First-principles data

With r²SCAN, we obtain for LaRh2 (space group P63/mmc) a heat of formation of -0.67 eV/atom. With r²SCAN, we obtain for hexagonal PbSi4O9 (space group P-6c2) a heat of formation of -2.78 eV/atom. Calculations on Y4LuP5 (space group I4/m) with HSE (remark: doubtful: it includes the strain energy of another functional's geometry) yield a heat of formation of -1.83 eV/atom. Calculations on orthorhombic Ni3Al2 (space group Fdd2) with HSE (remark: doubtful: it includes the strain energy of another functional's geometry) yield a heat of formation of -0.53 eV/atom. With r²SCAN, we obtain for monoclinic Au2Cu2Al3InTe8 (space group C2) a heat of formation of -0.37 eV/atom. Calculations on Ag2AlGaCl2Br6 (space group P1) with WC (remark: doubtful: it includes the strain energy of another functional's geometry) yield a heat of formation of -0.93 eV/atom. Calculations on monoclinic Ag2AlGaS2Te2 (space group C2) with GGA-PBEsol yield a heat of formation of -0.41 eV/atom. With rSCAN, we obtain for tetragonal HfGeO4 (space group I41/amd) (remark: doubtful: it includes the strain energy of another functional's geometry) a heat of formation of -2.90 eV/atom. Calculations on orthorhombic SrCaHgAs2 (space group Cmc21) with WC (remark: doubtful: it includes the strain energy of another functional's geometry) yield a heat of formation of -0.94 eV/atom. Calculations on tetragonal ZrCoGe (space group P4/nmm) with GGA-PBEsol yield a heat of formation of -0.76 eV/atom. With MACE-MPA-0 (machine-learned potential), we obtain for Ca2Hf3O8 (space group C2/m) a heat of formation of -3.57 eV/atom. Calculations on orthorhombic Y2CuTe (space group Cmcm) with HSE (remark: doubtful: it includes the strain energy of another functional's geometry) yield a heat of formation of -0.89 eV/atom. Calculations on monoclinic In3GaSbAs3 (space group Pm) with GGA-PBEsol yield a heat of formation of -0.09 eV/atom. With HSE, we obtain for tetragonal Ir3ZnGa2 (space group P4/mmm) (remark: doubtful: it includes the strain energy of another functional's geometry) a heat of formation of -0.55 eV/atom. Calculations on tetragonal TiBi (space group P4/nmm) with LDA (remark: doubtful: it includes the strain energy of another functional's geometry) yield a heat of formation of -0.22 eV/atom. Calculations on trigonal Co4Ni3Cu3 (space group P3m1) with r²SCAN (remark: doubtful: it includes the strain energy of another functional's geometry) yield a heat of formation of 0.05 eV/atom. Calculations on Sn3Mg2Se2Te3 (space group Immm) with GGA-PBEsol yield a heat of formation of -0.57 eV/atom. With r²SCAN, we obtain for galena (PbS) (space group Fm-3m) a heat of formation of -0.68 eV/atom. As measured, it has a formation enthalpy of -100 kJ/mol (298 K). With r²SCAN, we obtain for hexagonal ZrMn6AlIn4Sn (space group P-6m2) a heat of formation of -0.13 eV/atom. With HSE, we obtain for orthorhombic Cs2As2P (space group Fmmm) a heat of formation of -0.49 eV/atom. With SCAN+rVV10, we obtain for monoclinic CsRbAg6Te4 (space group C2/m) a heat of formation of -0.36 eV/atom. Calculations on Sc5Cu4Al (space group P4/mmm) with BEEF-vdW (remark: doubtful: it includes the strain energy of another functional's geometry) yield a heat of formation of -0.31 eV/atom. Calculations on tetragonal RuNi2Cu2Al5 (space group P4/mmm) with HSE (remark: doubtful: it includes the strain energy of another functional's geometry) yield a heat of formation of -0.59 eV/atom. Calculations on monoclinic AgIBr2 (space group C2/m) with r2SCAN+D4 yield a heat of formation of -0.47 eV/atom.